DFT results

| Crystal | Symmetry | System | Theory | Remark | Result |
|---|---|---|---|---|---|
| SrAl3Si | I4mm, #107 | - | PET-MAD-S 1.6 (machine-learned potential) | - | shear modulus (Hill average) 30.99 GPa; Young's modulus (Hill average) 79.73 GPa; elastic constant C11 84.89 GPa; elastic constant C12 46.28 GPa; elastic constant C13 47.68 GPa; elastic constant C33 112.3 GPa |
| Nb2Ta | C2/m, #12 | uniaxial [100] strain of +1.5% | rev-vdW-DF2 | - | density of states within about 0.2 eV of the Fermi level 1.450 states/eV per atom; mean Fermi velocity 4.600 10⁵ m/s; energy relative to the unstrained cell 1.651 meV/atom; uniaxial stress, positive in tension 1.707 GPa |
| C54 TiSi2 | Fddd | +2.4% uniaxial strain along [100] | HSEsol | - | lowest optical phonon at the zone centre (negative if imaginary) 183.2 cm⁻¹ |
| Pb4S2SeTe | C2/m | - | hybrid DFT (HSE06) | doubtful | hole mass (harmonic mean over directions) 0.140 m_e |